ErScAuGa (space group F$\bar{4}$3m) by PET-OMat-S (machine-learned potential) → K$_0$ 82 GPa
CoPt2NiAl4 (space group I4mm) by PET-OMat-S (machine-learned potential) → K$_0$ 160 GPa
Sn4S7Se (space group P3m1) by PET-OMat-S+D3(BJ) (machine-learned potential) → K$_0$ 36 GPa
SnSi2Ge3 (space group P3m1) by PET-OMAD-S (machine-learned potential) → K$_0$ 64 GPa
MgAg (space group Pm$\bar{3}$m), on the lattice of YAg by GGA-PBEsol → K$_0$ 15 GPa [experimental value: unstrained MgAg (beta', Pm-3m): bulk modulus = 64.8 GPa (single crystal, 350 K, from single-crystal elastic constants)]
GeSn$_5$N$_8$ (space group I$\bar{4}$) by PET-MAD-S 1.6 (machine-learned potential) → K$_0$ 113 GPa
ScInN$_2$ (space group P4/mmm) by GGA-PBEsol → K$_0$ 194 GPa
Ti$_2$WN$_3$ (space group I4/mmm) by PET-OMAD-S (machine-learned potential) → K$_0$ 302 GPa